Computed values

Formula & Space group & Case & Functional & Remark & Result \\
\hline
Al6TbLa2 & C2/m, monoclinic & - & r2SCAN meta-GGA & - & V/N 23.2 A^3/atom \\
GaCd2BiO6 & R3, rhombohedral & - & r2SCAN meta-GGA & - & D_calc 7.85 g/cc; energy relative to the most stable decomposition products 50 meV atom⁻¹; cohesive energy (E_coh) 3.73 eV/atom \\
Sc2KF7 & Cmmm, orthorhombic & - & DFT (PBEsol) & - & V/N 13.9 A^3/atom \\
Si: silicon with 1 F and 2 Si added, structure b611bf & - & - & our DFT code (PBEsol) & - & energy change from the start -0.43 eV \\
PbSb2F12 & Pa-3, cubic & - & r2SCAN+rVV10 & - & net magnetization 0.00 μB/atom \\
three-coordinate oxygen vacancy neighboring titanium and yttrium in HfO2 at a relative chemical potential Δμ(O) of −4.15 eV & - & - & VASP (PBEsol, Makov-Payne) & Fermi level 2 eV below the conduction edge & ΔE_form 1.10 eV \\
Al2O3: α-Al2O3 with 1 Hf, 2 O and 1 H added, and 1 Al removed, in charge state +2, structure aacaf9 & - & - & our DFT code (PBEsol) & - & energy change from the start -1.21 eV \\
(10-10) Os3W2TiN2 surface & P-3m1, trigonal & - & r2SCAN meta-GGA & - & work function φ 4.92 eV \\
TiN (B1) at N richness 0.4 & - & - & PBE surface energies in the Wulff construction & - & percentage of {100} facets 100 % \\
Zn3Cs2S4 & Ibam, orthorhombic & - & DFT (PBEsol) & - & V/N 24.7 A^3/atom \\
surface of HO–Si–NH–Si(O)–OCH3 dimers subjected to a strain of −2% & - & - & DFT (PBE) & - & ionisation potential 3.51 eV \\
ZrGa2Al & I4/mmm & (001) surface & r2SCAN meta-GGA & - & specific surface energy 1.47 J m⁻² \\
InCdBr3 & Pnma, orthorhombic & - & HSE06 hybrid DFT & - & calculated minimum vertical gap between the valence and conduction bands 2.91 eV \\
ZrTeSe & P3m1, trigonal & - & optB86b-vdW & - & net magnetization 0.00 μB/atom \\
(10-10) InHgIO6 surface & P321, trigonal & - & HSE06, with the vacuum from r2SCAN+rVV10 & - & ionization energy I from DFT-HSE06 8.93 eV; electron affinity χ of the lowest-energy surface calculated with HSE06 7.08 eV \\
ZrCu2GeS4 & C2/m, monoclinic & element: Cu, temperature: 600, vacancies: 0 & PET-MAD corrected by r2SCAN, by classical dynamics & - & Ea for Cu diffusion (perfect lattice, DFT-corrected MLIP-MD) 0.40 eV \\